Ba7Sn(BO3)6 (space group R-3, no. 148), (10-11) facet, Ba-terminated, with 2 O beneath, from the bulk band edges by r2SCAN → electron affinity -0.1 eV
ordered Sr0.25Ca0.75O (space group Pm-3m, no. 221), O self-interstitial (O(i)) by r2SCAN with HSE06 band edges (remark: further charges may be stable) → (2-/0) thermodynamic transition level above the valence band edge 2.89 eV, (2-/0) thermodynamic transition level below the conduction band edge 2.14 eV
cubic BAs (space group F-43m), vacancy of As next to a vacancy of B by HSE06 (remark: v_As–v_B(-2) can rearrange into a lower defect; v_As–v_B can rearrange into a lower defect; v_As(-1) can rearrange into a lower defect) → association energy for (Vac(As)-Vac(B))^2- formed from Vac(As)^- + Vac(B)^- (energy released on pairing) 2.55 eV
rhombohedral Sb2Te3 (space group R-3m, no. 166), interstitial Fe atom (Fe(i)), in the growth that favours it most by r2SCAN+rVV10 with HSE06 band edges (remark: further charges may be stable) → formation energy at the VBM for charge state +3 1.24 eV, formation energy at the VBM for charge state +2 1.12 eV, formation energy at the VBM for charge state +1 1.22 eV, formation energy at the VBM for charge state 0 1.60 eV
magnesium nickel phosphide (Mg2Ni3P) (space group R-3m, no. 166), (01-12) facet, terminated by half a layer of NiP, with Mg beneath by r2SCAN → WF 3.9 eV
tetragonal Sr2ZnMoO6, O vacancy defect (Vac(O)), site 8h at 0.22 0.3 0 by DD-RSH-CAM (remark: further charges may be stable) → (+/2+) thermodynamic transition level above the valence band edge 3.73 eV, (+/2+) thermodynamic transition level below the conduction band edge 0.97 eV
titanium tin oxide (TiSn3O8) (space group Immm, no. 71), N incorporated on the O sublattice (N(O)), site 4h at 0 0.2 0.5 by r2SCAN with HSE06 band edges → zero-phonon line (ZPL) for hole capture at q = -1 2.30 eV, relaxation energy for hole capture in charge state -1 0.94 eV, mean phonon energy of the q → q + 1 hole-capture transition with q = -1 55 meV, Huang–Rhys factor S (lower bound, hole capture, q = -1) 16.9, classical energy barrier for hole capture by multiphonon emission at charge -1 0.50 eV, emission peak energy for radiative hole capture in charge state -1 1.37 eV
Cu2HfTe3 (space group C2/m), Cu vacancy, site 4i at 0.29 0 0.58, in the growth that favours it most by r2SCAN with HSE06 band edges → ΔHf (EF = E_VBM + Eg/2) -0.11 eV